* the reaction Pt(CH3)* → Pt(CH2)* + H* on Si-terminated PtSi(011) (axes b < a < c): optB88-vdW//rev-vdW-DF2 (remark: this method puts whole depositions too far uphill) reaction energy (each species adsorbed separately) 0.09 eV
* h-BN (No. 194), V_N–V_B center, at the measured lattice, charge -1, spin 1/2, about C2v symmetry, nucleus: B with 3 N at 1.44 to 1.47 Å, 2.87 Å from the atom with the most spin, mean of 2 alike: HSE06 (remark: in a test radical the isotropic part was over 25% off the all-electron value) isotropic ¹¹B hyperfine coupling a -1.41 MHz, axial ¹¹B hyperfine coupling b (A∥ = a + 2b) 0.71 MHz
* surface reaction Ti(NH)Cl_ads → Ti(NH)_ads + Cl_ads on TiN(100), N/Ti termination: optB88-vdW//rev-vdW-DF2 (remark: the same calculation in rev-vdW-DF2 missed its lab check) activation barrier from the adsorbed reactant 1.45 eV
* reaction Ti(cyclo[CCHCHCHCHCH])* → Ti* + cyclo[CCHCHCHCHCH]* on Al-terminated γ-TiAl(110): optB88-vdW//rev-vdW-DF2 (remark: this method puts whole depositions too far uphill) reaction energy (each species adsorbed separately) 1.68 eV
* amorphous phase of InGaZnO₄ (270 K/ps quench), Zn atom (neighbours O at 1.85, 1.93, 2.06 and 2.16 Å; nearest metal In at 2.98 Å; 2.73 Å from the defect) at interstitial H (charge +1; as a hydroxyl; nearest metals Zn at 2.6 Å, Zn at 2.6 Å, Zn at 2.7 Å, In at 2.9 Å and Ga at 3.1 Å): HSE06 on r2SCAN geometries (remark: such values missed their lab check; a learned potential made the glass) quadrupole coupling C_Q of ⁶⁷Zn -34.7 MHz, field-gradient asymmetry η 0.67
* face-centered cubic Ir(111) with randomly deposited, annealed H at an areal density of 7.8 atoms/nm², sample-averaged (N = 2), 102 Å² surface area per cell: r2SCAN + Boltzmann transport (remark: this method missed its lab check) diffuseness 1 - p of electron scattering (share of drift momentum lost, 0 if specular) 0.790, added resistivity times thickness per surface of a thick film 4.63 μΩ cm nm
* Cl-terminated (1̄11) surface of monoclinic HfO₂ with 9.2 Cl atoms per nm², reaction Hf* + N2H4(g) → Hf(N2H4)* at a top Hf atom (originally bonded to 4 O and 3 Cl), lateral cell area of 1.31 nm²: rev-vdW-DF2//r2SCAN+rVV10 (remark: not checked against measurements; includes the strain of a crowded layer; may include a rearrangement of the surface) reaction energy of the ligand's uptake -2.19 eV
* the gas-phase dissociation BHMe2⁺ → BMe2 + H⁺: ωB97M-V//ωB97X-D3(BJ) (remark: not checked against measurements) dissociation energy at 0 K 7.73 eV
* methylated amorphous SiO2 (a model of SiOCH), with 2.8 Si-CH3 and 1.4 OH per nm², reaction O-H* + GeH4 → O-GeH3* + H2, 1.45 nm² cell: r2SCAN+rVV10 (remark: this method missed its lab check on barriers; one patch of a glass that a learned potential made; the slab may have a lower form) activation barrier (from the adsorbed state) 2.03 eV, transition-state energy (relative to the separated reactants) 1.73 eV
* amorphous Al₂O₃ with 7.2 OH/nm², inhibitor layer of CF3C2H4SH (bound by CF3C2H4SH + OH* → C3H4SF3* + H2O), lateral cell area: 1.11 nm²: HSE06-D3(BJ)//r2SCAN+rVV10 (remark: r2SCAN+rVV10 missed its lab check on layers' densities and losses; one patch of a glass that a learned potential made; the full layer is unfavourable at 200 °C and 100 Pa; the slab has a lower form) reaction energy per added molecule (from 1.8 to 2.7 per nm²) -0.03 eV, reaction energy per added molecule (from 2.7 to 3.6 per nm²) 0.28 eV
* a-SiO₂ with OH:Si = 1:6 (Si₃₆O₇₅H₆ cell), one CO2 molecule, transition state at a single cell's bottleneck: centre to nearest atom of the empty glass 0.7 Å, shortest guest–glass separation O···H 1.97 Å: r2SCAN+rVV10 (remark: the glass is a bond-switching model; a lower path may be missing) Bader charge of the molecule -0.01 e, longest bond length in the molecule 1.168 Å, largest displacement of an atom of the glass 2.17 Å, strain energy of the glass 0.85 eV
* bixbyite In₂O₃, Sc_In defect, 24d Wyckoff site with 6 oxygen neighbors, average site–O distance 2.19 Å: r2SCAN (remark: this charge state isn't settled) Bader charge of the Sc atom (defect charge +2) 2.09 e
* Li-site Sc at the (112̄0) 180° domain boundary in R3c LiNbO₃, Y wall, defect charged +2, at (0.25, 0.25, 0.25) of the rhombohedral cell of the unpolarized parent, 82 Å² of wall for each defect: r2SCAN on r2SCAN+rVV10 geometries (remark: not checked against measurements; uncorrected for its images' field, which can attract the wall) binding energy to the wall (positive if they attract) 0.018 eV, size of its energy difference between the two domains 0.001 eV
* O interstitial in amorphous In-Ga-Zn-O (In:Ga:Zn = 1:4:1), site that forms a peroxide in charge state 0, with one O bonded to Ga at 1.96 Å and In at 2.28 Å and the other to Ga at 1.97 and 2.11 Å: HSE06 (relaxed in HSE06) (remark: a learned potential made the glass; not checked against measurements, and a related check on crystals missed; the RPA puts such levels lower in energy; one site in one model) transition level below conduction band (0/-2) 1.04 eV
* P solute at the Σ13 (431)/[1̄11] symmetrical tilt grain boundary of bcc Mo, replacing Mo at the most compressed boundary site, coverage of one solute atom per 1.01 nm²: r2SCAN (remark: this method missed its lab check) segregation energy from a substitutional site in bulk Mo (negative if bound) -1.50 eV
* amorphous In-Ga mixed oxide with a molar In-to-Ga ratio of 3:1, In atom (bonded to 6 O; to 5 O without the defect; 2.79 Å from the defect) at interstitial H (charge +1; as a hydroxyl; nearest metals Ga at 2.3 Å, In at 2.6 Å, In at 2.8 Å, In at 3.0 Å and In at 3.0 Å): r2SCAN (remark: not checked against measurements; a learned potential made the glass; without the cell's charged background, about 0.2 eV higher per unit of positive charge; with the core hole its sign may differ) initial-state In 1s binding-energy shift (relative to its element's mean in the defect-free film) 0.14 eV, initial-state In 1s binding-energy shift (relative to the same atom without the defect) 0.15 eV
* gaseous InMe(OSiMe3)⁻, singlet, anion of: methyl(trimethylsiloxo)indium: ωB97X-D3(BJ) zero-point energy 4.036 eV
* amorphous Ga-Zn oxide (Ga:Zn = 1:2), O atom (neighbours Ga at 1.85 Å (which has 3 O), Ga at 1.97 Å (6 O), Zn at 2.02 Å (4 O), Zn at 2.12 Å (4 O); 3.33 Å from the defect) at an O vacancy holding one H (charge 0; as H on metal; the missing O was bonded to 2 Ga and 1 Zn; nearest metals Zn at 1.9 Å, Ga at 2.0 Å, Ga at 2.0 Å, Zn at 2.5 Å and Ga at 3.3 Å): HSE06 on r2SCAN geometries (remark: not checked against measurements; a learned potential made the glass; it may ionize in a larger cell; this form is never the stable one in HSE06) isotropic ¹⁷O hyperfine coupling -45.6 MHz, principal ¹⁷O hyperfine value (smallest in size) -36.0 MHz, principal ¹⁷O hyperfine value (middle in size) -36.2 MHz, principal ¹⁷O hyperfine value (largest in size) -64.6 MHz
* the gas-phase dissociative ionization e⁻ + SnCl4(py) → SnCl3(py)⁺ + Cl + 2 e⁻, py: pyridine: r2SCAN-D4//ωB97X-D3(BJ) (remark: not checked against measurements) thermochemical threshold energy at 0 K 9.83 eV
* Ni–Xe pair (neutral atoms, isolated), spin-polarized (unrestricted), lowest state found: scalar-relativistic r2SCAN net number of unpaired spins (1.5 Å apart) 0.00, net number of unpaired spins (1.6 Å apart) 0.00, net number of unpaired spins (1.8 Å apart) 0.00, net number of unpaired spins (2 Å apart) 0.00, net number of unpaired spins (2.2 Å apart) 2, net number of unpaired spins (2.4 Å apart) 2
* Lu1 Zn12 (No. 139), crystal structure from r2SCAN: LAK + Boltzmann transport with a constant relaxation time (remark: the same calculation in r2SCAN missed its lab check on Hall coefficients for a constant mean free path; the mean Hall coefficient's sign depends on the scattering that is assumed) ordinary weak-field Hall coefficient at 295 K (negative if electron-like) (field along a) -2.59 ×10⁻¹⁰ m³/C, ordinary weak-field Hall coefficient at 295 K (negative if electron-like) (field along c) 1.39 ×10⁻¹⁰ m³/C, ordinary weak-field Hall coefficient at 295 K (negative if electron-like) (averaged over directions) -1.26 ×10⁻¹⁰ m³/C
* interstitial H near the interface of Al2O3 on Al0.25Ga0.75N(0001), 3.8 Å into the amorphous Al2O3 from interface 1, the Ga face, (0001), of Al0.25Ga0.75N against Al2O3, bonded to 1 O at charge +1, bonded to 2 Al at charge -1: HSE06 (remark: one site in one model; shallow levels aren't counted; its depth differs with its charge) stable charge with the Fermi level at the VBM of Al0.25Ga0.75N 1 e, stable charge with the Fermi level at the CBM of Al0.25Ga0.75N -1 e
* Ru, C interstitial migration, path: the lowest for long-range travel along one line: RPBE (remark: a rival form or path lies close; the same calculation in PBEsol missed its lab check) lowest principal value of the saddle's elastic dipole less the ground state's orientation average (positive if it expands the crystal) -9.0 eV, middle principal value of the saddle's elastic dipole less the ground state's orientation average (positive if it expands the crystal) 10.1 eV, highest principal value of the saddle's elastic dipole less the ground state's orientation average (positive if it expands the crystal) 10.1 eV
* gas-phase dissociative ionization e⁻ + Ga(C5Me5) → Ga⁺ + C5Me5 + 2 e⁻: ωB97M-V//ωB97X-D3(BJ) (remark: not checked against measurements) thermochemical threshold energy at 0 K 9.25 eV